Computed values

With CCSD(T)//ωB97X-D3(BJ), we obtain for the gas-phase ion-pair formation e⁻ + InH3(PMe3) → InH2(PMe3)⁺ + H⁻ + e⁻ (remark: not checked against measurements) a reaction threshold energy from thermochemistry at 0 K of 7.69 eV.
With rev-vdW-DF2, we obtain for the reaction CH2* → CH* + H* on Si-terminated TaSi2(10-12) (remark: this method missed its lab check; the surface itself rearranges) an activation barrier relative to the adsorbed reactant of 0.52 eV.
With r²SCAN, we obtain for the Ru vacancy on Al-terminated Os2Al3-type Ru2Al3(001) (ideal cut, lowest-energy termination) (remark: not checked against measurements; uses lower magnetic states in which it wasn't relaxed) an effective formation energy, measured from the perfectly stoichiometric bulk crystal at 300 °C of 1.56 eV.
Calculations on dissociative ionization of gaseous ScCl3(CO) to ScCl3⁺ + CO + 2e⁻ by electron impact with B2GP-PLYP-D3(BJ)//ωB97X-D3(BJ) (remark: not checked against measurements) yield a reaction threshold energy from thermochemistry at 0 K of 11.68 eV.
Calculations on Si(111)-Cl surface with 3.5 nm⁻² of additional adsorbed Cl on top of one Cl per top Si atom (1.15 nm² cell) with r2SCAN+rVV10 (remark: a rebuilt layer, which a real surface needn't reach; from a provisional projection) yield an average back-bond ICOHP to Si before surface modification (bonds that stay intact, surface Si that receives 1 added Cl) of -5.52 eV and a post-modification mean ICOHP of surviving Si-Si back bonds at surface Si bonded to 1 added Cl of -5.67 eV.
Calculations on the gas-phase reaction SnH3(NEt2) → SnH2(NEt2) + H with a collision-limit estimate on r2SCAN-D4//PBE0-D3(BJ) (remark: not checked against measurements) yield a log10 of the upper-bound first-order rate constant (s⁻¹) in the high-pressure limit at 200 °C of -13.9, a log10 of the upper-bound first-order rate constant (s⁻¹) in the high-pressure limit at 300 °C of -8.6 and a log10 of the upper-bound first-order rate constant (s⁻¹) in the high-pressure limit at 400 °C of -4.8.
Calculations on AlN (wurtzite), Mg content 25% and Ta content 12.5% of cation sites ((0001) film at -1% biaxial strain, one quasi-random Al30Mg12Ta6N48 cell, uniform polarization reversal through the layered hexagonal structure) with LDA (remark: the same calculation in r2SCAN+rVV10 missed its lab check; real films switch at far lower fields) yield an intrinsic coercive field from max. dE/dP along the path, forward switching of 24.4 MV/cm and an intrinsic coercive field from the maximum slope of the switching path, backward of 22.9 MV/cm.
With RPBE at r2SCAN's lattice, we obtain for the Ge-C pair (Ge(Si)–C(Si)) in β-Si3N4 (P63/m) (charge -2, C1 symmetry) (remark: further local modes may be missing) an interatomic distance d_C–N from the defect C, averaged over 3 adjacent N atoms of 1.488 Å.
With r2SCAN+rVV10 on rescaled rev-vdW-DF2 geometries, we obtain for atomic hydrogen on Mo(110) (1.8 H atoms/nm², most stable site) (remark: the same calculation in rev-vdW-DF2 missed its lab check on pure metals) a reaction energy for 1/2 H2(g) → H(ads) (negative means exothermic) of -0.81 eV.
Calculations on [Cu(C3H10N2)(H2O)]+ in water (trigonal planar, singlet, ligand bound by 2 amine N; ligand, in any protonation state: 1,3-diaminopropane) with ωB97M-V/SMD//B3LYP-D4 with 12 explicit outer waters yield a total IAO charge on the outer water molecules of 0.14 e.
With r2SCAN+rVV10, we obtain for Zn adatom on bare TiN(111), Ti-terminated (remark: this method missed its lab check on metal adatoms; the slab's magnetism may be an artefact) an adatom binding energy relative to the free atom (negative = bound) of -1.911 eV.
With LAK with a full core hole on r2SCAN geometries, we obtain for an O atom (neighbours Zn at 1.99 Å (which has 4 O), In at 2.01 Å (5 O), In at 2.18 Å (6 O); 3.32 Å from the defect) at an O vacancy (charge 0; the missing O was bonded to 1 In and 3 Zn; nearest metals Zn at 1.6 Å, In at 1.7 Å, Zn at 1.8 Å, Zn at 2.8 Å and Zn at 3.3 Å) in amorphous-phase InGaZnO4 (1 eV broadening, energy scale calibrated to ZnO's measured peak) (remark: not checked against measurements; a learned potential made the glass; includes a lasting rearrangement of the glass) an oxygen K-edge photoabsorption cross section at peak 1 of 4 of 1.06 Mb, a X-ray absorption cross-section σ at the 2nd of 4 O K-edge peaks of 0.61 Mb, an O K-edge absorption cross section at the 3rd of 4 peaks of 0.62 Mb and a cross section at the 4th of 4 maxima in the O K-edge XANES of 0.53 Mb.
Calculations on H3PO4-induced splitting of Si(OH)F2-OSiH3 (SiO2 model cluster) at its Si–O bond under aqueous conditions (3 further explicit waters, etchant at 1 mol/L, associative path) with ωB97M-V/SMD//B3LYP-D4 (remark: this method missed its lab check; in ωB97M-V/SMD it lies below a neighboring minimum, so is no barrier from that side) yield a free energy of the hydrogen-transfer transition state TS2 with respect to the isolated reactants at 25 °C of 46.2 kJ mol⁻¹.
With LAK with a full core hole on r2SCAN geometries, we obtain for a random O atom in amorphous InGaZnO_x (In/Ga/Zn molar ratio 2/1/2) (defect-free) (remark: such values missed their lab check; a learned potential made the glass) a mean O K-edge absorption threshold energy over the 5 sites coordinated to 2 In and 2 Zn (defined at 0.25 Mb, 1 eV broadening, energy axis calibrated on the measured ZnO peak) of 531.82 eV, a mean O K-edge absorption threshold energy over the 4 sites coordinated to 3 In and 1 Zn (defined at 0.25 Mb, 1 eV broadening, energy axis calibrated on the measured ZnO peak) of 531.50 eV, a mean O K-edge NEXAFS onset of the 4 sites having 1 In, 1 Ga and 1 Zn as bonded neighbours (threshold of 0.25 Mb, spectra broadened by 1 eV and calibrated to the experimental peak of ZnO) of 531.96 eV, a center of gravity of the O K-edge absorption from 528 to 548 eV (mean of 32 sites, 1 eV broadening, energy scale calibrated to the measured ZnO peak) of 538.44 eV, a lowest of 32 site-resolved oxygen K-edge absorption centroids (taken from 528 to 548 eV, spectra broadened by 1 eV and calibrated to the experimental ZnO peak) of 537.91 eV and a spectral centre of mass of the O K-edge absorption (528 to 548 eV, 1 eV smearing, calibrated using the measured peak of ZnO, maximum among 32 sites) of 539.03 eV.
Calculations on aqueous [Fe(NH3)(OH)(H2O)4]²⁺ (octahedral, sextet) with B3LYP-D4/C-PCM with no outer waters yield a largest harmonic wavenumber of 3813 1/cm.
With CCSD(T)//ωB97X-D3(BJ), we obtain for the gas-phase reaction WF6 + Si(CH3)(OSiH3)3 → W(CH3)F5 + SiF(OSiH3)3 (second reactant: a molecular model of a methyl; surface modeled: a low-k organosilicate) (remark: not checked against measurements) a ΔH_r(T = 298 K) of 14.9 kJ mol⁻¹.
With ωB97X-D3(BJ), we obtain for gaseous WCl3⁻ (quintet, anion of: tungsten trichloride) a shortest W–Cl bond length (central atom to ligand) of 2.361 Å, a longest W–Cl distance from the central atom to a ligand of 2.378 Å, a smallest ∠(Cl–W–Cl) of 92 deg and a largest Cl–W–Cl bond angle of 135 deg.
With PBEsol on HSE06 geometries, we obtain for a vacancy of Ge next to a vacancy of Si in zinc-blende SiGe (F-43m) (an ordered alloy, charge +1, spin 1/2, about Cs symmetry, nucleus: Si with 3 Ge at 2.39 to 2.40 Å, with the most spin) a spin-up minus spin-down electron count in the atom's Voronoi cell of 0.277 electrons.
Calculations on the gas-phase dissociative ionization e⁻ + ZnHEt → ZnH + C2H5⁺ + 2 e⁻ with PBE0-D3(BJ)//ωB97X-D3(BJ) (remark: not checked against measurements) yield a reaction threshold energy from thermochemistry at 0 K of 10.88 eV.
Calculations on C on B's site next to C on N's site in h-BN (P63/mmc) (at the measured lattice, charge +1, C2v symmetry, atom: the defect's C nearest to N, with 2 N and 1 C as neighbours) with GGA-PBEsol yield an ω_E (stiffest axis, all other atoms clamped) of 1158 1/cm.
With r²SCAN, we obtain for Zr at the Cu(111)/TiN(111) coincidence interface with Ti-terminated TiN (one solute atom per 0.66 nm², matched at 4:3 surface cells, rotated by 30°, TiN strained by -2.4% and -2.4%) (remark: not checked against measurements; an idealized interface, with no sites tried inside the TiN; the conductor would break within itself first) a surface segregation energy, substitutional solute in bulk Cu to the TiN fracture surface, negative if bound of 0.17 eV.
With rev-vdW-DF2//r2SCAN+rVV10, we obtain for the reaction [I]* + Hf(NMe2)4 → NMe2* + [I]Hf(NMe2)3 (Hf(NMe2)4 = tetrakis(dimethylamido)hafnium) at a full inhibitor layer of iodoethane (bound by EtI → C2H5* + I*; 2.7 per nm²) on clean Cu(111) surface (1.48 nm² cell) (remark: not checked against measurements; from a constrained structure, not a true saddle) a ΔE_TS (vs. separated reactants) of 0.92 eV and a reaction barrier from the adsorbed state of 1.55 eV.
With ωB97M-V//ωB97X-D3(BJ), we obtain for the gas-phase dissociative ionization e⁻ + InEtCl2 → InCl2 + C2H5⁺ + 2 e⁻ (remark: not checked against measurements) a reaction threshold energy from thermochemistry at 0 K of 10.50 eV.
Calculations on MgAu2Ga (P63/mmc) (r2SCAN structure) with HSE yield an areal ballistic conductance for transport normal to the (0001) plane of 0.362 ×10¹⁵ S/m², an areal ballistic conductance for transport normal to the (10-10) plane of 0.613 ×10¹⁵ S/m², an areal ballistic conductance for transport normal to the (11-20) plane of 0.584 ×10¹⁵ S/m² and an areal ballistic conductance for transport normal to the (10-11) plane of 0.588 ×10¹⁵ S/m².